{"formula": "K–Ru pair (neutral atoms, isolated)", "case": "collision: head-on, energy: CM frame, electronic state: lowest found", "xc": "scalar-relativistic Hartree-Fock", "remark": "not checked against measurements", "turning-point distance for a collision energy of 1000 eV [Å]": 0.572, "turning-point distance for a collision energy of 3000 eV [Å]": 0.3909}
{"formula": "S–Ag pair (neutral atoms, isolated)", "case": "collision: head-on, energy: CM frame, electronic state: lowest found", "xc": "scalar-relativistic Hartree-Fock", "remark": "not checked against measurements", "turning-point distance for a collision energy of 1 eV [Å]": 1.907, "turning-point distance for a collision energy of 3 eV [Å]": 1.776, "turning-point distance for a collision energy of 10 eV [Å]": 1.550, "turning-point distance for a collision energy of 30 eV [Å]": 1.296, "turning-point distance for a collision energy of 100 eV [Å]": 1.018, "turning-point distance for a collision energy of 300 eV [Å]": 0.796}